Simulation summary

PET-OMAD-S (machine-learned potential) run on O4 Ti1 W1 (Cmmm, #65) finished: bulk modulus B0 = 243 GPa
r²SCAN run on Bi2 Cd1 Ti1 (R3̄m, #166) finished: N(E) within ~0.2 eV of EF = 0.636 states/eV per atom, ⟨vF⟩ = 5.672 10⁵ m/s
PBE0@PBE run on delta-CsPbI3 (Pnma) (remark: doubtful: the k-mesh, or the interpolation on it, may be too coarse) finished: calculated lowest direct band-gap energy E_dir = 3.912 eV
rev-vdW-DF2 run on S3 Se5 Sn4 (P3m1, #156) finished: N(E) within ~0.4 eV of EF = 0.433 states/eV per atom
LDA run on Au1 Co1 Ni2 Si4 (Pm, #6), -3% biaxial strain in the (001) plane finished: calculated band gap Eg = 0.0 eV
r2SCAN+D4 run on zinc-blende aluminium phosphide, on the lattice of GaP finished: calculated band gap Eg = 1.9 eV [measured: unstrained AlP (cubic, F-43m): band gap 2.42 eV]
r²SCAN run on CsSb (P63/mmc) finished: E_f = 0.5 eV atom⁻¹
LAK run on Br1 Ta2 (C2/m, #12), on the lattice of Ta2Cl finished: N(E) within ~0.2 eV of EF = 0.628 states/eV per atom, ⟨vF⟩ = 4.303 10⁵ m/s